Zr4TiN5(110) surface (I4/m, No. 87), 10.0 Å slab / r²SCAN / electronic density of states near the Fermi level (within about 0.2 eV): 0.388 states/eV per atom
baddeleyite-type TaNO(100) surface, 14.7 Å slab / HSE06 / VBM depth below vacuum: 7.60 eV
D024 TiPd3 (P63/mmc), Sb substituting for Ti (site 2 of 2), 1 in 12 / SevenNet-0 (machine-learned potential) / energy of substitution: 1.46 eV
AsPN2F4 (Cm, No. 8) / PBEsol+D3(BJ) / volume per atom: 13.4 Å³/atom
AuAlS2(110) surface (P2/c, No. 13), 6.3 Å slab / HSE06 / E_surf: 0.23 J/m^2
In5GaP4Sb2 (P3m1, No. 156), neutral indium vacancy (site 5 of 5), 36-site supercell / vdW-DF (remark: doubtful: the moment doesn't fit the electron count, so bands are partly filled on this k-mesh) / total spin magnetic moment of the cell: 0.544 Bohr magnetons / max. atomic spin moment m_s: 0.235 Bohr magnetons
indium tantalate (InTaO4) (Cmmm, No. 65), (100) slab, 16.9 Å slab / r2SCAN+D3(BJ)-ATM / VBM depth below vacuum: 7.00 eV
HfAuAg, (110) film, about 8 Å thick, with Hg for the outermost Ag / HISS / workfunction: 4.58 eV
Magnéli phase Ti6O11 (P-1, No. 2) / r2SCAN+D3(BJ) / electronic density of states near the Fermi level (within about 0.4 eV): 0.428 states/eV per atom / spin polarization around the Fermi energy: 52.36 % / max. atomic spin moment m_s: 0.389 Bohr magnetons
PdSn4 (P4/nbm, No. 125) / rev-vdW-DF2 / electronic density of states near the Fermi level (within about 0.2 eV): 0.469 states/eV per atom
AuAsTe4 (C2/m, No. 12) / PBEsol / θ_D^el: 193.5 K
BaNiSi2 (P21/m, No. 11) / PBEsol / volume per atom: 19.6 Å³/atom